Simulation summary

The reaction C8H11O3Si* + H* → C8H12O3Si at a full inhibitor layer of trimethoxy(phenyl)silane (bound by SiPh(OMe)3 + H* → SiC8H11O2* + CH4O; 2.5 per nm²) on non-crystalline HfO<sub>2</sub> with 6.7 surface OH groups per square nanometer (A = 1.19 nm² per cell) was studied in transition-state theory on r2SCAN+rVV10 (remark: this method missed its lab check on layers' densities and losses; one patch of a glass that a learned potential made; with estimated vibrations), where its Arrhenius activation energy for desorption of the gaseous product at 250 °C equals 1.31 eV, its log10 of the pre-exponential factor for product desorption in s⁻¹ at 250 °C equals 20.3 and its log10 k<sub>des</sub> (k<sub>des</sub> in s⁻¹) for the gaseous product at 250 °C equals 7.7.